First-principles data

Calculations on SrNb2O6 (C2/m) with r2SCAN yield a shear modulus (Hill average) of 47.58 GPa, a Young's modulus (Hill average) of 122.7 GPa, a Poisson's ratio (Hill average) of 0.289, a longitudinal speed of sound in a polycrystal of 5.886 km/s, a transverse speed of sound in a polycrystal of 3.208 km/s and an elastic Debye temperature of 434.5 K.
With PET-MAD-S 1.6 (machine-learned potential), we obtain for Ta2V3Re6Si (Amm2) a shear modulus (Hill average) of 94.44 GPa, a Young's modulus (Hill average) of 248.8 GPa, a highest zone-centre vibration of the computed cell of 287.3 cm⁻¹, an energy of mixing from V5Re6Si and Ta5Re6Si in the Cmmm structure of 36.31 meV/atom, a Poisson's ratio (Hill average) of 0.317 and a longitudinal speed of sound in a polycrystal of 4.729 km/s.
Calculations on Cs2KHSe2O8 (C2/m) with PBEsol yield a shear modulus (Hill average) of 8.89 GPa, a Young's modulus (Hill average) of 23.06 GPa, a highest zone-centre vibration of the computed cell of 1521 cm⁻¹, a Poisson's ratio (Hill average) of 0.297, a longitudinal speed of sound in a polycrystal of 2.823 km/s and a transverse speed of sound in a polycrystal of 1.517 km/s.
With HSE06, we obtain for RbK2Br3 (P1) a shear modulus (Hill average) of 6.66 GPa, a Young's modulus (Hill average) of 17.12 GPa, an energy of mixing from RbBr and KBr in the R3m structure of 4.045 meV/atom, a Poisson's ratio (Hill average) of 0.286, a longitudinal speed of sound in a polycrystal of 2.784 km/s and a transverse speed of sound in a polycrystal of 1.525 km/s.
With HSE06, we obtain for Mn3Ge (Pm-3n) (remark: doubtful) a shear modulus (Hill average) of 49.99 GPa, a Young's modulus (Hill average) of 120.5 GPa, an elastic constant C11 of 166.8 GPa, an elastic constant C12 of 19.08 GPa, an elastic constant C44 of 38.32 GPa and a Poisson's ratio (Hill average) of 0.206.
With MACE-MPA-0 (machine-learned potential), we obtain for MnAg3Se4 (I-42m) a shear modulus (Hill average) of 9.53 GPa, a Young's modulus (Hill average) of 26.85 GPa, an elastic constant C11 of 57.08 GPa, an elastic constant C12 of 46.04 GPa, an elastic constant C13 of 43.72 GPa and an elastic constant C33 of 56.33 GPa.
With PET-OMat-S (machine-learned potential), we obtain for Pb3CdSeTe3 (Amm2) a shear modulus (Hill average) of 16.15 GPa, a Young's modulus (Hill average) of 41.99 GPa, a Poisson's ratio (Hill average) of 0.300, a longitudinal speed of sound in a polycrystal of 2.735 km/s, a transverse speed of sound in a polycrystal of 1.463 km/s and an elastic Debye temperature of 151.8 K.
Calculations on Sr3PdP4 (Immm) with SevenNet-0 (machine-learned potential) yield a shear modulus (Hill average) of 22.26 GPa, a Young's modulus (Hill average) of 59.06 GPa, a Poisson's ratio (Hill average) of 0.327, a longitudinal speed of sound in a polycrystal of 4.583 km/s, a transverse speed of sound in a polycrystal of 2.325 km/s and an elastic Debye temperature of 265.8 K.
With PET-OMat-S (machine-learned potential), we obtain for Pt2NiAg (R-3m) a shear modulus (Hill average) of 62.15 GPa, a Young's modulus (Hill average) of 167.2 GPa, an elastic constant C11 of 302.8 GPa, an elastic constant C12 of 141.0 GPa, an elastic constant C13 of 115.3 GPa and an elastic constant C33 of 277.9 GPa.
With PET-OMAD-S (machine-learned potential), we obtain for Sc4AsTe2Se2 (C2/m) a shear modulus (Hill average) of 38.60 GPa, a Young's modulus (Hill average) of 94.23 GPa, a highest zone-centre vibration of the computed cell of 246.8 cm⁻¹, an energy of mixing from Sc4AsSe4 and Sc4AsTe4 in the I4/m structure of 18.34 meV/atom, a Poisson's ratio (Hill average) of 0.221 and a longitudinal speed of sound in a polycrystal of 4.540 km/s.
Calculations on MgY2HfO6 (P21/c) with MACE-MPA-0 (machine-learned potential) yield a shear modulus (Hill average) of 75.34 GPa, a Young's modulus (Hill average) of 192.6 GPa, a Poisson's ratio (Hill average) of 0.278, a longitudinal speed of sound in a polycrystal of 6.202 km/s, a transverse speed of sound in a polycrystal of 3.437 km/s and an elastic Debye temperature of 492.4 K.
With r2SCAN, we obtain for tetragonal perovskite CsSrCl3 a shear modulus (Hill average) of 10.38 GPa, a Young's modulus (Hill average) of 27.02 GPa, an elastic constant C11 of 30.56 GPa, an elastic constant C12 of 17.92 GPa, an elastic constant C13 of 13.95 GPa and an elastic constant C33 of 56.09 GPa.
Calculations on Sm2CrMoO8 (I-4m2) with MACE-MPA-0 (machine-learned potential) yield a shear modulus (Hill average) of 34.10 GPa, a Young's modulus (Hill average) of 93.33 GPa, a highest zone-centre vibration of the computed cell of 926.0 cm⁻¹, a Poisson's ratio (Hill average) of 0.369, a longitudinal speed of sound in a polycrystal of 5.611 km/s and a transverse speed of sound in a polycrystal of 2.560 km/s.
Calculations on HgGa4Sb4Te (R3m) with SevenNet-l3i5 (machine-learned potential) yield a shear modulus (Hill average) of 15.44 GPa, a Young's modulus (Hill average) of 38.61 GPa, an elastic constant C11 of 48.79 GPa, an elastic constant C12 of 15.46 GPa, an elastic constant C13 of 12.76 GPa and an elastic constant C33 of 52.44 GPa.
Calculations on YScInN3 (Pmmn) with PBEsol yield a shear modulus (Hill average) of 109.9 GPa, a Young's modulus (Hill average) of 274.6 GPa, a Poisson's ratio (Hill average) of 0.250, a longitudinal speed of sound in a polycrystal of 7.208 km/s and a transverse speed of sound in a polycrystal of 4.163 km/s.
Calculations on Sr2Pb4Te3Se3 (C2/m) with PET-OMat-S (machine-learned potential) yield a shear modulus (Hill average) of 21.02 GPa, a Young's modulus (Hill average) of 53.45 GPa, a highest zone-centre vibration of the computed cell of 148.1 cm⁻¹, an energy of mixing from SrPb2Te3 and SrPb2Se3 in the Immm structure of 14.51 meV/atom, a Poisson's ratio (Hill average) of 0.272 and a longitudinal speed of sound in a polycrystal of 3.159 km/s.
With PET-OMat-S (machine-learned potential), we obtain for Fe2Ni3Cu (P4/mmm) a shear modulus (Hill average) of 76.20 GPa, a Young's modulus (Hill average) of 198.6 GPa, an elastic constant C11 of 296.2 GPa, an elastic constant C12 of 56.22 GPa, an elastic constant C13 of 141.6 GPa and an elastic constant C33 of 243.1 GPa.
With PET-OMAD-S (machine-learned potential), we obtain for Ir2CuZn (P4mm) a shear modulus (Hill average) of 115.3 GPa, a Young's modulus (Hill average) of 291.4 GPa, an elastic constant C11 of 433.0 GPa, an elastic constant C12 of 101.6 GPa, an elastic constant C13 of 149.5 GPa and an elastic constant C33 of 237.7 GPa.
Calculations on ZrRuIn (Cmcm) with PET-OMat-S (machine-learned potential) yield a shear modulus (Hill average) of 47.31 GPa, a Young's modulus (Hill average) of 123.2 GPa, a Poisson's ratio (Hill average) of 0.302, a longitudinal speed of sound in a polycrystal of 4.348 km/s, a transverse speed of sound in a polycrystal of 2.317 km/s and an elastic Debye temperature of 287.4 K.
With PET-OMAD-S (machine-learned potential), we obtain for Sc3AsSeS (Imm2) a shear modulus (Hill average) of 52.99 GPa, a Young's modulus (Hill average) of 133.5 GPa, an energy of mixing from Sc3AsSe2 and Sc3AsS2 in the Immm structure of 3.696 meV/atom, a Poisson's ratio (Hill average) of 0.259, a longitudinal speed of sound in a polycrystal of 5.884 km/s and a transverse speed of sound in a polycrystal of 3.353 km/s.
Calculations on Ti4VFe5 (P4/mmm) with PET-OMat-S (machine-learned potential) yield a shear modulus (Hill average) of 85.13 GPa, a Young's modulus (Hill average) of 221.4 GPa, an elastic constant C11 of 315.0 GPa, an elastic constant C12 of 124.4 GPa, an elastic constant C13 of 116.5 GPa and an elastic constant C33 of 317.7 GPa.
Calculations on Nb2CSTe (P3m1) with rVV10 yield a shear modulus (Hill average) of 45.86 GPa, a Young's modulus (Hill average) of 113.6 GPa, an elastic constant C11 of 222.4 GPa, an elastic constant C12 of 52.41 GPa, an elastic constant C13 of 24.20 GPa and an elastic constant C33 of 84.39 GPa.
Calculations on LaPt2Ge (Cmcm) with PET-OMat-S (machine-learned potential) yield a shear modulus (Hill average) of 16.05 GPa, a Young's modulus (Hill average) of 45.97 GPa, a Poisson's ratio (Hill average) of 0.432, a longitudinal speed of sound in a polycrystal of 3.346 km/s, a transverse speed of sound in a polycrystal of 1.159 km/s and an elastic Debye temperature of 142.4 K.
Calculations on Ti2Au2AlGa3 (Fmmm) with PET-MAD-S 1.6 (machine-learned potential) yield a shear modulus (Hill average) of 48.43 GPa, a Young's modulus (Hill average) of 126.2 GPa, a highest zone-centre vibration of the computed cell of 326.2 cm⁻¹, an energy of mixing from TiAuAl2 and TiAuGa2 in the P4/mmm structure of 1.009 meV/atom, a Poisson's ratio (Hill average) of 0.303 and a longitudinal speed of sound in a polycrystal of 4.235 km/s.
Calculations on Y2Rh2Zn (Immm) with PET-MAD-S 1.6 (machine-learned potential) yield a shear modulus (Hill average) of 33.99 GPa, a Young's modulus (Hill average) of 92.32 GPa and a Poisson's ratio (Hill average) of 0.358.
Calculations on FeCoPt2Ni3 (P2/m) with EAM (force field) yield a shear modulus (Hill average) of 54.99 GPa, a Young's modulus (Hill average) of 149.4 GPa, a highest zone-centre vibration of the computed cell of 287.8 cm⁻¹, an energy of mixing from Co2Pt2Ni3 and Fe2Pt2Ni3 in the R-3m structure of -3.054 meV/atom, a Poisson's ratio (Hill average) of 0.359 and a longitudinal speed of sound in a polycrystal of 4.308 km/s.
With EAM (force field), we obtain for PtCuAl3 (P3m1) (remark: doubtful: it relaxed to a cell whose proportions differ from the given one's by over 8%) a shear modulus (Hill average) of 12.62 GPa, a Young's modulus (Hill average) of 36.13 GPa, an elastic constant C11 of 108.5 GPa, an elastic constant C12 of 99.77 GPa, an elastic constant C13 of 59.99 GPa and an elastic constant C33 of 130.7 GPa.
Calculations on Hf4C2SbAs (P-6m2) with PET-MAD-S 1.6 (machine-learned potential) yield a shear modulus (Hill average) of 99.86 GPa, a Young's modulus (Hill average) of 245.4 GPa, an elastic constant C11 of 247.6 GPa, an elastic constant C12 of 70.60 GPa, an elastic constant C13 of 110.5 GPa and an elastic constant C33 of 292.8 GPa.
With r2SCAN, we obtain for FePtCo2Mn8 (Pm) (remark: doubtful) a shear modulus (Hill average) of 34.84 GPa, a Young's modulus (Hill average) of 94.78 GPa, a highest zone-centre vibration of the computed cell of 292.6 cm⁻¹, a Poisson's ratio (Hill average) of 0.360, a longitudinal speed of sound in a polycrystal of 4.487 km/s and a transverse speed of sound in a polycrystal of 2.097 km/s.
Calculations on Hf7TiRu2 (P1) with PET-MAD-S 1.6 (machine-learned potential) yield a shear modulus (Hill average) of 54.37 GPa, a Young's modulus (Hill average) of 140.5 GPa, a highest zone-centre vibration of the computed cell of 214.7 cm⁻¹, an energy of mixing from Ti4Ru and Hf4Ru in the I4/m structure of 9.878 meV/atom, a Poisson's ratio (Hill average) of 0.292 and a longitudinal speed of sound in a polycrystal of 3.813 km/s.
Calculations on TaW3N4 (P-6m2) with PET-OMat-S (machine-learned potential) yield a shear modulus (Hill average) of 138.9 GPa, a Young's modulus (Hill average) of 367.9 GPa, an elastic constant C11 of 589.2 GPa, an elastic constant C12 of 194.0 GPa, an elastic constant C13 of 259.0 GPa and an elastic constant C33 of 539.8 GPa.
Calculations on CaSbO4 (P-1) with MACE-MPA-0 (machine-learned potential) yield a shear modulus (Hill average) of 35.94 GPa, a Young's modulus (Hill average) of 95.22 GPa, a Poisson's ratio (Hill average) of 0.325, a longitudinal speed of sound in a polycrystal of 5.718 km/s, a transverse speed of sound in a polycrystal of 2.913 km/s and an elastic Debye temperature of 396.2 K.